Calculations on ThMg2TlP2N in P4/nmm with r2SCAN+rVV10 yield a heat of formation of -1.0 eV/atom.

With r2SCAN+rVV10, we obtain for Sb2TeSe3 in P1 a heat of formation of -0.2 eV/atom.

Calculations on ThSi2 in P6/mmm with r2SCAN+rVV10 yield a heat of formation of -0.6 eV/atom. When it is measured, the formation enthalpy is -0.6015 eV/atom (hexagonal, 298 K).

With r2SCAN, we obtain for alumotantite (AlTaO4) a heat of formation of -3.2 eV/atom.

With r2SCAN, we obtain for RbTa9C9 (rubidium tantalum carbide) in P4/mmm a heat of formation of -0.6 eV/atom.

Calculations on GeSi16Se15S16 in P1 with vdW-DF3-opt2 yield a heat of formation of -0.5 eV/atom.

Calculations on Lu2UHfO8 (lutetium uranium hafnium oxide) in I-4 with HSE06 yield a heat of formation of -3.5 eV/atom.

With r2SCAN, we obtain for Pr8RhV4O20(AsO4)3 in I-42m a heat of formation of -2.8 eV/atom.

Calculations on InSe (indium selenide) in R-3m with r2SCAN+rVV10 yield a heat of formation of -0.7 eV/atom. When InSe (phase not stated) is measured, the formation enthalpy is -118 kJ/mol (powder, 298.15 K, uncertainty 13 kJ/mol, auxiliary data not documented, oxygen combustion calorimetry).

With PBEsol, we obtain for Al8NbMo3N16H8 in P63/mmc a heat of formation of -0.9 eV/atom.

With r2SCAN, we obtain for Li4RhH5 (lithium rhodium hydride) in I4/m a heat of formation of -0.5 eV/atom.

Calculations on Ti3Mo2N5 in P63/mmc with r2SCAN yield a heat of formation of -1.3 eV/atom.